DFT results

Cu2ZnSnS2Se2 (C2, No. 5); SevenNet-l3i5 (machine-learned potential) (remark: without LO-TO splitting); highest phonon wavenumber at q = 0 (without LO–TO splitting) 295 cm-1
AuSe2 (P63/mmc); rev-vdW-DF2; average volume per atom 25 Å³ per atom
Cs2Li4Br5Cl (I-42m, No. 121); r2SCAN; lowest optical phonon frequency at Γ (imaginary shown as negative) 47.27 cm-1; mean high-frequency relative permittivity 2.738; orientationally averaged refractive index in the long-wavelength limit 1.655; birefringence (n_e − n_o) -0.003
cubic distrontium silicide, +0.8% biaxial strain parallel to (001); HSE06; calculated band-gap energy 0.8 eV